[PBE+D3(BJ)] Nb₃MoS₃Se₂Te₃ in #6: density of electronic states g(E) within roughly 0.4 eV on either side of the Fermi level = 0.618 states/eV per atom, alloy formation enthalpy from the Pm parent compounds Mo₄S₃Se₂Te₃ and Nb₄S₃Se₂Te₃ = 14.10 meV per atom
[LDA] MnP-type platinum monosilicide, Pd(Pt) defect, biaxial ε_∥ = -2% on (001), 25% Pd: density of electronic states g(E) within roughly 0.4 eV on either side of the Fermi level = 0.248 states/eV per atom
[SCAN] NiCoSi₄ in #166, neutral Ni(Co) defect, supercell of 24 atoms: density of electronic states g(E) within roughly 0.4 eV on either side of the Fermi level = 0.166 states/eV per atom
[PBEsol] Mo₁₂IrRhNi₂ in #202: density of electronic states g(E) within roughly 0.4 eV on either side of the Fermi level = 1.141 states/eV per atom
[PBEsol] tetratantalum hafnium pentacarbide (HfTa₄C₅) in #12, neutral v(C) defect (next to 6 Ta), supercell of 30 atoms: density of electronic states g(E) within roughly 0.4 eV on either side of the Fermi level = 0.295 states/eV per atom
[SCAN] Si₄GeC₃ in #215 (remark: doubtful): density of electronic states g(E) within roughly 0.4 eV on either side of the Fermi level = 0.097 states/eV per atom
[LAK] FeB-type hafnium monosilicide in #62, neutral Si(Hf) defect, supercell of 32 atoms: density of electronic states g(E) within roughly 0.4 eV on either side of the Fermi level = 0.313 states/eV per atom
[MS2] thorium hexaboride (ThB₆) in #221, neutral Hᵢ defect, supercell of 28 atoms: density of electronic states g(E) within roughly 0.4 eV on either side of the Fermi level = 0.214 states/eV per atom
[LDA] Fe₃Co in #166, Ni(Co) defect, 20% Ni-doped: density of electronic states g(E) within roughly 0.4 eV on either side of the Fermi level = 0.950 states/eV per atom, spin polarization around the Fermi energy = -13.82 %, cell spin magnetic moment = 43.18 μB, largest local spin magnetic moment μ_spin = 2.379 μB
[r²SCAN] CoPt₂NiAl₄ in #38, (001) biaxial strain ε_∥ = +1.5%, ordered-cell indexing: density of electronic states g(E) within roughly 0.4 eV on either side of the Fermi level = 0.458 states/eV per atom
[PBE] nickel diantimonide (NiSb₂) in #58, neutral Sbᵢ defect, supercell of 24 atoms: density of electronic states g(E) within roughly 0.4 eV on either side of the Fermi level = 0.474 states/eV per atom
[RPBE] In₂GaAs₂Sb in #156, neutral v(As) defect (next to 1 Ga and 3 In), supercell of 24 atoms: density of electronic states g(E) within roughly 0.4 eV on either side of the Fermi level = 0.191 states/eV per atom
[r²SCAN] Hf₃TiN₄ in #2, Mo(Hf) defect (site 2 of 2), +1.5% biaxial strain in the (010) plane (cubic {110}), 1 in 12 substituted: density of electronic states g(E) within roughly 0.4 eV on either side of the Fermi level = 0.372 states/eV per atom
[r2SCAN+SOC] W₂Mo in #164, neutral Mo(W) defect, supercell of 27 atoms: density of electronic states g(E) within roughly 0.4 eV on either side of the Fermi level = 0.462 states/eV per atom
[r²SCAN] VNbO₄ in #51: density of electronic states g(E) within roughly 0.4 eV on either side of the Fermi level = 0.169 states/eV per atom, spin polarization around the Fermi energy = 85.48 %, largest local spin magnetic moment μ_spin = 1.612 μB
[LAK] TiIrO3 in R3c: density of electronic states g(E) within roughly 0.4 eV on either side of the Fermi level = 0.456 states/eV per atom, spin polarization around the Fermi energy = 92.87 %, largest local spin magnetic moment μ_spin = 0.630 μB